transition-state theory on RPBE predicts that a single Cu adatom on a bilayer of Rh adopting the in-plane lattice of Cu(111) (remark: not checked against measurements; the adatom is partly embedded, or the surface buckles under it; probably depends on the cell's size; the added element's arrangement is assumed; the prefactor is assumed, and may be tenfold off; only a scale, as the barrier is under 3 kT) has a jump rate per path along the easiest diffusion direction at 25 °C of 3.5e+11 s⁻¹, a jump rate per path along the easiest diffusion direction at 100 °C of 7.8e+11 s⁻¹, a jump rate per path along the easiest diffusion direction at 250 °C of 2.1e+12 s⁻¹ and a jump rate per path along the easiest diffusion direction at 400 °C of 3.9e+12 s⁻¹.